First-principles data

Formula, Symmetry, System, Theory, Remark, Result, measured
BaTaNO2, P4mm, -, SevenNet-l3i5 (machine-learned potential), without LO-TO splitting, highest-frequency Γ mode without LO–TO splitting 664 cm⁻¹, -
ordered Hg0.2Zn0.8Te, I-4m2, -, HSE06 hybrid DFT, -, mean atomic volume 30.2 Å³ per atom, -
CdZn3S3Se, P3m1, -, HSE06 hybrid DFT, -, calculated band gap Eg 2.49 eV, -
beta-Ga2Se3, Cc, "under biaxial strain of +4.5% in the (010) plane, other dimensions fixed", HSE06 hybrid DFT, -, calculated band gap Eg 1.88 eV, "unstrained Ga2Se3 (β, Cc): band gap 2.04 eV (77 K, indirect, electroabsorption)"
cesium silver gold telluride Cs2AgAuTe2, P-6m2, [0001] axis strained uniaxially by -1%, BEEF-vdW, -, mean atomic volume 39.6 Å³ per atom, -
Ba-Mg-Pd-Zn compound BaMgPdZn, Cm, -, HSE12s, -, mean density of states in a window of roughly ±0.4 eV centred on EF 0.490 states/eV per atom, -
In2ScAlAs4, R3m, on the lattice of In2GaAlAs4, DFT (PBEsol), -, softest optical mode frequency at q = 0 (negative if unstable) 12.01 cm⁻¹, -
barium copper oxide BaCu2O3, Cmmm, -, DFT-LDA, -, mean density of states in a window of roughly ±0.4 eV centred on EF 0.301 states/eV per atom, -
WRu5Al4, P4/mmm, -, HSE06 hybrid DFT, -, calculated band gap Eg 0.00 eV, -
molybdenum tungsten oxide MoWO5, Amm2, -, DFT (PBEsol), -, softest optical mode frequency at q = 0 (negative if unstable) 89.07 cm⁻¹, -
AuCuSb2Se4, I-4, -, r2SCAN meta-GGA, without LO-TO splitting, highest-frequency Γ mode without LO–TO splitting 166 cm⁻¹, -
lithium silver iodide LiAg3I4, I-42m, biaxially strained by +3% in the (001) plane, HISS+SOC, -, calculated min. direct gap 3.153 eV, -
ordered As2Se1.5Te1.5, Cm, -, r2SCAN+D3(BJ), doubtful, orientationally averaged effective hole mass (harmonic average) 0.284 m_e, -
scandium selenide Sc2Se3, R-3c, -, PET-MAD-S 1.6 (machine-learned potential), -, stiffness matrix element C44 40.38 GPa; νH 0.289; polycrystalline longitudinal sound velocity 5.094 km/s; transverse elastic wave velocity in the polycrystal 2.774 km/s; Debye temperature ΘD from the average sound velocity 317.7 K, -
sodium scandium manganese selenide Na2ScMnSe4, P2/m, -, r2SCAN+rVV10, doubtful: it includes the strain energy of another functional's geometry, E_f -1.42 eV per atom, -
PbSi4O9, C2, -, MACE-MPA-0 (machine-learned potential), -, mean atomic volume 11.5 Å³ per atom, -
Cu2InScSe3S, P1, -, r2SCAN+SOC, -, calculated min. direct gap 1.209 eV, -
lithium copper aluminum oxide LiCuAl2O4, R-3m, 2/2 SL, rigid-ion Morse (force field), -, mean atomic volume 9.9 Å³ per atom, -
Ga2H2IBr3, P3m1, -, r2SCAN+D3(BJ), -, E_f -0.15 eV per atom, -
Pt3SSe2Te3, P3m1, [1-100] axis strained uniaxially by +1%, rVV10, -, softest optical mode frequency at q = 0 (negative if unstable) 26.78 cm⁻¹, -
VAg2, Cmcm, -, v2-sregTM, not the ground state, mean density of states in a window of roughly ±0.2 eV centred on EF 0.706 states/eV per atom; spin polarisation in the vicinity of the Fermi level 38.91 %; max. atomic spin moment ms 1.615 Bohr magnetons, -
In3GaSe3S, R3m, at 1 GPa, r2SCAN+D3(BJ), -, lattice parameter a 3.889 Å; unit cell dimension c 48.70 Å; ρ_calc 5.334 g/cm^3; average nearest-neighbor distance 2.558 Å; min. Ga–1NN distance 2.497 Å; first-shell Ga bond distance (max.) 2.600 Å, -
MgZn3Se3Te, Amm2, biaxially strained by -1.5% in the (001) plane, PET-OMAD-S (machine-learned potential), -, mean atomic volume 24.4 Å³ per atom, -
niobium molybdenum silicide NbMo2Si6, C222, -, r2SCAN meta-GGA, without LO-TO splitting, highest-frequency Γ mode without LO–TO splitting 424 cm⁻¹, -
Cs3TaS2Se2, Fmm2, biaxially strained by +1% in the (001) plane, MACE-MPA-0 (machine-learned potential), without LO-TO splitting, highest-frequency Γ mode without LO–TO splitting 404 cm⁻¹, -
strontium scandium bismuth oxide Sr2ScBiO6, R-3, -, DFT (PBEsol), -, calculated min. direct gap 2.210 eV, -
InAl2As2P, Pm, -, r2SCAN0, -, calculated min. direct gap 3.083 eV, -
magnesium gallium oxide MgGa2O4, Cmcm, lattice fixed to that of MgAl2O4, optB88-vdW, -, calculated min. direct gap 4.177 eV, -
ScInN2, R-3m, -1.5% biaxial strain in the (0001) plane, PBEsol on HSE06 bands+SOC, -, "isotropically averaged electron mobility μe at 300 K 251.2 cm2/V·s; electron mobility (strain-plane average, 300 K) 266.9 cm2/V·s; cross-plane electron mobility (normal to the strained plane, 300 K) 219.8 cm2/V·s; p-type carrier mobility at 300 K (orientational average) 194.5 cm2/V·s; hole mobility at 300 K averaged over directions in the strained plane 253.2 cm2/V·s; μh (300 K, perpendicular to the strained plane) 77.05 cm2/V·s", -
HgZn4STe4, R3m, +1% uniaxial strain along [1-100], DFT (PBEsol), -, E(ε) − E(0) 0.411 meV/atom; uniaxial normal stress (compression negative) 0.514 GPa, -
indium telluride In2Te, Cmcm, biaxially strained by -2% in the (100) plane, r2SCAN meta-GGA, -, first-shell Te bond distance (max.) 3.129 Å; lattice strain Δd/d0 of the (100) planes 1.635 %, -
Y2PdGe, Amm2, -, r2SCAN meta-GGA, -, E_f -0.99 eV per atom, -